Computed values

HfZrO4 (Pc), interstitial H next to interstitial H, polar orthorhombic phase, Hf and Zr in alternate (001) planes, charge 0 | r²SCAN (remark: such values missed their lab check, which had only other elements) | initial-state ΔBE(Zr 3d) vs. defect-free crystal (single atom at r = 2.2 Å from defect center): 0.17 eV | initial-state ΔBE(Zr 3d) vs. defect-free crystal (single atom at r = 3.0 Å from defect center): 0.01 eV | initial-state ΔBE(Zr 3d) vs. defect-free crystal (single atom at r = 4.1 Å from defect center): -0.13 eV
low-density a-InGaZnO4 (ρ = 5.24 g/cm³), O atom (bonded to 2 In and 2 Zn; 2.57 Å from the defect) at interstitial H (charge +1; as a hydroxyl; nearest metals Ga at 2.3 Å, Zn at 2.5 Å, In at 2.6 Å, Ga at 2.8 Å and Zn at 3.4 Å) | LAK on r2SCAN geometries (remark: such values missed their lab check; a learned potential made the glass; includes a lasting rearrangement of the glass) | ¹⁷O quadrupole coupling constant (C_Q): -2.18 MHz
otherwise clean GaAs(001)-c(4×4)α, reaction H2(g) + CH3* → H* + CH4(g) (exchange with a surface group; the molecule's H atom bonds to the surface group's C atom, and the rest of the molecule stays on the surface) at a surface Ga atom, a neighbouring As bears H, the dimer is the middle one of its block, 1.28 nm² cell | r2SCAN+rVV10 (remark: not checked against measurements) | adsorption energy before reaction (negative if bound): -0.04 eV | reaction energy from separated reactants to separated products: -0.30 eV | E(adsorbed products) − E(separated reactants), before desorption: -0.47 eV | desorption energy of the gaseous product: 0.17 eV
monoclinic (P21/c) ZrO2 with Ga on 6.25% of the cation sites and compensating vacancies on 1.56% of the O sites, stress-free, one quasi-random Zr30Ga2O63 cell | r2SCAN+rVV10 | mean qB(Ga): 2.00 e | mean qB(Zr): 2.68 e | mean qB(O): -1.34 e
the reaction CH3C(CH2)(CH3)NH2* → CH3C(CH2)CH3* + NH2* on N/Ti-terminated TiN(100) | harmonic transition-state theory on r2SCAN+rVV10//rev-vdW-DF2 (remark: the same calculation in rev-vdW-DF2 missed its lab check on barriers) | lg(k_fwd/s⁻¹) at 200 °C: 4.8 | lg(k_fwd/s⁻¹) at 300 °C: 6.5 | lg(k_fwd/s⁻¹) at 400 °C: 7.7 | log10 of the site-normalized backward rate constant in s⁻¹ at unit coverages, 300 °C: 4.5
Si(OCH3)3(CH2CH2CH3)···Si(CH3)(OSiH3)3 reactant complex on the gas-phase pathway to Si(CH3)(OCH3)2(CH2CH2CH3) + Si(OCH3)(OSiH3)3, singlet; second reactant: a molecular model of a methyl; surface modeled: a low-k organosilicate | PW6B95-D3(BJ)//ωB97X-D3(BJ) (remark: not checked against measurements) | ΔH(298 K) relative to separated reactants: -34.3 kJ/mol
gas-phase dissociative ionization e⁻ + Zr(NH2)(NMe2)2 → Zr(NMe2)2 + NH2⁺ + 2 e⁻ | r2SCAN-D4//ωB97X-D3(BJ) (remark: not checked against measurements; a ground state's spin is unsure) | reaction threshold energy from thermochemistry at 0 K: 15.39 eV
bare Ru(0001) surface, (2,4-dimethylpentadienyl)(ethylcyclopentadienyl)ruthenium adsorbed, 1.01 nm² supercell | optB88-vdW//r2SCAN+rVV10 (remark: not checked against measurements; crowded by its periodic images; the adsorbed molecule has a nearly broken bond) | energy of molecular adsorption, with negative values meaning bound: -2.52 eV